First-principles data

- (11-20)-oriented ordered PbSe0.5Te0.5 surface (R-3m, no. 166), 4.5 Å film: DFT (PBE) electron affinity (EA) 3.5 eV
- Sn5GeSi6P12, nanosheet: PBE0@PBE (remark: doubtful) electron affinity (EA) 3.6 eV
- ordered SnS1.5Se0.5 (C2/m, no. 12), nanosheet, 2 layers: HSE06@PBE electron affinity (EA) 4.9 eV
- SnPtS4 (P2/m, no. 10), nanosheet, 1 layer: PBE+D3(BJ) electron affinity (EA) 4.9 eV
- 10H-PbI2, nanosheet, 1 layer: r²SCAN+D3(BJ) electron affinity (EA) 3.7 eV
- ScInN2 (R-3m), (10-10) surface, 3.8 Å film: DFT (PBE) electron affinity (EA) 3.9 eV
- Zr3S4Se2 (C2/m, no. 12), nanosheet, 2 layers: PBE+D3(BJ) electron affinity (EA) 5.3 eV
- In2AlAs3 (Imm2), (010) surface, 6.3 Å film: WC electron affinity (EA) 4.5 eV
- YSc4N5 (I4/m), (110) surface, 15.3 Å film: DFT (PBEsol) electron affinity (EA) 3.7 eV
- ordered W0.5Mo0.5S2, nanosheet: DFT (r2SCAN) electron affinity (EA) 4.3 eV
- ordered Sn0.5Si0.5O2, (100)-cut slab, about 9 Å thick (on the ordered crystal's own axes), with S for the outermost O: DFT (PBE) electron affinity (EA) 6.1 eV
- brookite (TiO2), (010) face, 4.6 Å film: DFT (PBEsol) electron affinity (EA) 4.8 eV; vs measured: TiO2 (rutile, P42/mnm): electron affinity 3.9 eV (approximate)
- (10-10)-oriented Al6As5P surface (P31m, no. 157), 6.0 Å film: SCAN electron affinity (EA) 4.5 eV
- MgZnO2 (P3m1), (11-20) surface, 9.8 Å film: DFT (LDA) electron affinity (EA) 4.1 eV
- AlNbN2Br2 (Pm, no. 6), nanosheet, 2 layers: rSCAN (remark: doubtful) electron affinity (EA) 4.4 eV
- ordered Hf0.5Zr0.5S2 (C2/m, no. 12), nanosheet, 1 layer: optB88-vdW electron affinity (EA) 5.5 eV